First-principles data

r²SCAN+rVV10 gives hydridodimethylaluminium adsorbed on amorphous Si3N4 surface with 4.3 NH2 nm⁻² and 4.3 NH nm⁻² (slab cell with a surface area of 1.16 nm²) (remark: one patch of a glass that a learned potential made; the slab has a lower form) a closest approach of the molecule's Al to any surface N atom of 2.03 angstrom and a net QTAIM (Bader) charge of the adsorbed species of 0.01 e.
r²SCAN+rVV10 gives trimethylaluminium adsorbed on clean TiN (100) facet (slab cell with a surface area of 1.16 nm²) a closest approach of the molecule's Al to any surface N atom of 1.94 angstrom, a closest approach of the molecule's C to any surface Ti atom of 2.61 angstrom, a maximum Al-C bond elongation upon adsorption of 3 % and a net QTAIM (Bader) charge of the adsorbed species of 0.03 e.